{"compound": "Ir2Y5", "system": "(001) slab, about 7 Å thick, with Ru for the outermost Ir", "method": "PBEsol", "near-Fermi-level density of states (DOS, window half-width ≈ 0.2 eV) [states/eV per atom]": 0.932}
{"compound": "Bi2Fe", "space_group": "I4/mcm, No. 140", "system": "tin-on-bismuth substitution, 1 in 16", "method": "PBEsol", "remark": "doubtful", "total spin moment per cell [μ_B]": 18.53}
{"compound": "Au6CuInSn8", "space_group": "P-3m1, No. 164", "system": "neutral gold vacancy (next to 1 Au and 6 Sn), 48-atom cell, from the pure elements", "method": "r2SCAN", "remark": "doubtful", "energy of formation [eV]": 1.0}
{"compound": "AlNb3Ru4", "space_group": "P4/mmm, No. 123", "method": "r2SCAN", "a-axis lattice constant [Å]": 3.084, "c [Å]": 12.80}